tetragonal Ru₂Si₃ (P4̄c2) / r²SCAN shifted to the HSE06 gap / static index of refraction (electronic only): 4.26 / ε∞: 18.1 / real refractive index (589 nm): 5.42 / long-wavelength birefringence: 0.151 / 589 nm birefringence: 0.333 / E_onset (direct absorption, α = 1/μm): 1.61 eV
Zr3Ru3Ge2B (P-62m) / DFT (r2SCAN) / average Bader volume per Zr atom: 12.9 Å³ / average Bader volume per Ru atom: 17.8 Å³ / average Bader volume per Ge atom: 18.6 Å³ / average Bader volume per B atom: 9.2 Å³
Rh₃Li₅O₈ (P1̄) / hybrid DFT (HSE06) / calculated smallest direct band-gap energy Eg,dir: 0.56 eV
Au₃Rb₅O₂ (Pbam) / r²SCAN+rVV10 / energy above the convex hull: 12 meV/atom / atomization energy per atom: 2.92 eV atom⁻¹ / density ρ: 6.03 g/cm3 / E_form (SOC): -0.759 eV atom⁻¹